Calculated properties

At the B3LYP-D4/C-PCM with 12 explicit outer waters level, aqueous [Ti(C4H4O6)(H2O)4]⁺ (octahedral, doublet, ligand bound by 1 alcohol O and 1 carboxyl O, protonated at alcohol O and carboxyl O; ligand, in any protonation state: L-tartrate) shows a mean bond length from Ti to the ligand's alcohol O of 1.895 Å, a mean bond length from Ti to the ligand's carboxyl O of 2.106 Å, a mean bond length from Ti to water of 2.114 Å, a number of hydrogen bonds donated to the outer waters of 8 and a number of hydrogen bonds accepted from the outer waters of 6.